Computed values

| formula | symmetry | case | method | remark | result |
|---|---|---|---|---|---|
| 3C-SiC | F4̄3m | valence-band holes | PBEsol on HSE06 bands with spin–orbit coupling | The mobility isn't shown to be converged with the carriers' mesh of wavevectors | effective density of states (300 K) 12 ×10¹⁹ per cm³; modelled thermopower at 300 K for a carrier density of 1 × 10¹⁸ cm⁻³ 600 μV/K; PF_max (model, 300 K) 120 μW/(cm K²); clamped-ion dielectric permittivity ε(∞) 6.30; static relative permittivity 9.7; ħω_max 121 meV |
| orthorhombic La₂ZrS₅ | Pnma | temperature: 300 K | r2SCAN meta-GGA | - | lattice thermal conductivity κ_L 2.2 W/m·K; isotopically pure lattice thermal conductivity 2.2 W/m·K; lattice contribution to the thermal conductivity with 100 nm grains 1.6 W/m·K; lattice thermal diffusivity 1.3 mm²/s; C_V per unit volume 1.72 MJ/(m³ K); mode-heat-capacity-weighted average anharmonic linewidth as a percentage of frequency 2.0 |
| rhombohedral Bi₂TeSe₂ | R3m | temperature: 300 K | r²SCAN+rVV10 | - | median mean free path Λ of thermal energy carriers 37 nm; median phonon group velocity (heat-carrying modes) 1.4 km/s; τ_median of heat-conducting phonons 24 ps |
| triclinic Zn₂Fe(PO₄)₂ | P1̄ | - | r²SCAN+U | without LO-TO splitting | highest-frequency Γ mode without LO–TO splitting 1211 cm-1 |